Simulation summary

transition-state theory on r2SCAN+rVV10 gives one H2O molecule in amorphous phase of Y₂Si₂O₇ (at one cell's bottleneck, in a ring of 3 Y, 3 Si and 6 O atoms, centred 1.95 Å from the nearest atom of the undisturbed glass, closest contact H to O 1.47 Å) (remark: not checked against measurements; a learned potential made the glass; for the intact gas, which may also react with the glass; a lower path may be missing; uncertain by an order of magnitude or more; a real film may be far more permeable) a log10 of the permeability in mol/(m s Pa) (that cell's, dilute gas, 200 °C) of -26.4, a log10 of the permeability in mol/(m s Pa) (that cell's, dilute gas, 400 °C) of -23.4 and a log10 of the permeability in mol/(m s Pa) (that cell's, dilute gas, 900 °C) of -20.2. rev-vdW-DF2 predicts that the reaction cyclo[CCCH2CH2CCH(O)CH2CH2]* → cyclo[CCCH2CH2CH(O)CCH2CH]* + H* on Ir(100) (remark: not checked against measurements) has a reaction energy (each species adsorbed separately) of -0.27 eV. rev-vdW-DF2 predicts that the transition state for diffusion of F into the Si/Ti-terminated TiSi(210) surface (axes b < c < a, 1.0 F atoms/nm², between its most stable site up to 2.15 Å deep and that 2.15 to 4.3 Å deep) (remark: the saddle leads to a state with a displaced host atom) has a largest displacement of a host atom of 1.14 Å and a strain energy of the host lattice of 2.78 eV. LAK on r2SCAN geometries predicts that an O atom (bonded to 2 Ga and 2 Zn; 3.91 Å from the defect) at an O vacancy with one H 2.3 Å away (charge -1; as H on metal; the missing O was bonded to 2 In and 2 Ga; the metals nearest to the vacant site are In at 1.8 Å, Ga at 2.2 Å, In at 2.4 Å, Ga at 2.4 Å and In at 2.8 Å) in amorphous In-Ga-Zn-O (In:Ga:Zn = 3:2:1) (remark: such values missed their lab check; a learned potential made the glass; metals trap two of the electrons, and in HSE06 such forms are almost never as stable as charge +1) has a quadrupole coupling C_Q of ¹⁷O of 2.27 MHz. HISS predicts that As_Ga near the Al₂O₃/cation-terminated In₀.₅Ga₀.₅As(001) interface (9.3 Å into the In0.5Ga0.5As from interface 2, the lower cation-terminated (001) face of In0.5Ga0.5As against Al2O3, at a site bonded to 4 As) (remark: one site in one model; shallow levels aren't counted) has a stable charge with the Fermi level at the VBM of In0.5Ga0.5As of 2 e and a stable charge with the Fermi level at the CBM of In0.5Ga0.5As of 0.00 e. ωB97M-V/C-PCM//B3LYP-D4 gives the aqueous oxidation of the Si-H bond of SiH2(NH2)-H (a cluster model of hydrogen-rich nitride or polysilazane) by HO2⁻ (3 further explicit waters, etchant at 1 mol/L, an alternative to the lowest path found, multistep oxidation) (remark: this method missed its lab check; rough, as a constrained structure stands in for a saddle; probably too high, as this functional overestimates saddles with a long O-O bond) a Gibbs energy barrier at 25 °C (largest rise from the reactants or any minimum reached first) of 80.8 kJ/mol. PBEsol on HSE06 geometries predicts that a nearest-neighbor Zn_{Al}–Ga_{Al} pair in wurtzite AlN (charge 0, spin 1/2, about Cs symmetry, nucleus: Zn with 4 N at 1.96 to 2.21 Å, part of the defect, 2.21 Å from the atom with the most spin) has a quadrupole coupling eQVzz/h of ⁶⁷Zn of 47.4 MHz and a net spin on the atom (in its Voronoi cell) of 0.060 electrons. binary-encounter-Bethe (BEB) theory on G0W0 levels//ωB97X-D3(BJ) gives gaseous Mo(NtBu)(NH2)2 (name: diamido(tert-butylimido)molybdenum) (remark: not checked against measurements; a ground state's spin is unsure) an electron-impact ionization rate coefficient (Maxwellian electrons, kT = 2 eV) of 2.1e-15 m³/s, an electron-impact ionization rate coefficient (Maxwellian electrons, kT = 3 eV) of 1e-14 m³/s, an electron-impact ionization rate coefficient (Maxwellian electrons, kT = 5 eV) of 4.9e-14 m³/s and an electron-impact ionization rate coefficient (Maxwellian electrons, kT = 10 eV) of 2.1e-13 m³/s.